Simulation summary

ordered Ga0.2In0.8As0.2Sb0.8 (R3m), uniaxial strain ∥ [0001]: +1.5%, transverse dimensions constant
functional: PBEsol
electronic DOS in a window of about ±0.2 eV centered on the Fermi energy: 0.079 states/eV per atom
ΔE vs. the undeformed cell: 1.885 meV per atom
σ_uniaxial (tensile > 0): 1.260 GPa

Rb2AgTlF6 (Fm-3m)
functional: PBEsol
remark: doubtful: the gap is so narrow that the bands may be inverted
direction-averaged hole mass m_h (harmonic mean): 1.346 mₑ

Rh2Cd3 (P-3m1)
functional: optPBE-vdW
electronic DOS in a window of about ±0.2 eV centered on the Fermi energy: 0.381 states/eV per atom

Mg2TiO4 (Imma)
functional: HSE06
lattice parameter a: 5.872 angstrom
b-axis length: 12.04 angstrom
lattice parameter c: 8.449 angstrom
density: 3.570 g/cc
average nearest-neighbor distance: 1.897 angstrom
d_min(Ti–first shell): 1.804 angstrom
experimental value: Mg2TiO4 (Fd-3m): density 3.53 g/cm³ (298 K)

silicon disulfide (C2)
functional: LC-ωPBE
computed E_g (direct): 9.525 eV

Pt2AgNiSi4 (Pm), -1.5% biaxial strain in the (001) plane
functional: MACE-MPA-0 (machine-learned potential)
ΔE vs. the undeformed cell: 4.104 meV per atom
average in-plane stress (tensile positive): -3.031 GPa

Au2ScAsSe4 (I-4)
functional: HSE06
average electron effective mass: 0.41 mₑ

FePd2Zn (I4/mmm), uudd state
functional: r2SCAN
electronic DOS in a window of about ±0.4 eV centered on the Fermi energy: 0.536 states/eV per atom
maximum local spin moment: 3.375 Bohr magnetons